Compound	Symmetry	Case	Method	Remark	Result
ordered CsPbBr₁.₅Cl₁.₅	#69	-	PBE+D3(BJ)	doubtful: it includes the strain energy of another functional's geometry	energy of mixing from CsPbBr3 and CsPbCl3 in the Pm-3m structure 2.687 meV/atom
AlGa₂P₃	#119	neutral Oᵢ center, supercell of 30 atoms	PBEsol	-	largest shift of a host atom 0.441 Å
η-Sn₄Au	#68	(001)-oriented surface, 9.8 Å thin film	PBE	doubtful: it includes the strain energy of another functional's geometry	surface energy 0.37 J/m2
ordered Ba₀.₅Ca₀.₅Mg₄Y	#156	-	PBEsol	-	density 2.775 g/cm³; mean distance to the nearest neighbour 3.198 Å; lattice constant a 6.169 Å; lattice constant c 9.979 Å; mean distance from Ca to its 16 nearest neighbours 3.634 Å; mean distance from Ba to its 16 nearest neighbours 3.677 Å
ordered Na₀.₅K₀.₅Cl	#166	neutral V_Na center, 28-atom supercell, referenced to the pure elements	PBE	-	formation energy 4.87 eV
CuSn	-	slab model of the (101̄0) surface, thickness ~7 Å, Al replacing the outermost Sn atoms	optB88-vdW	-	work function 4.33 eV
monoclinic ZrO2	P21/c	neutral O interstitial, 24-atom cell, Zr-rich	PBEsol	-	formation energy 6.57 eV
Ti₃Sr₂BaO₉	#164	-	LDA	-	electron effective mass 0.53 m_e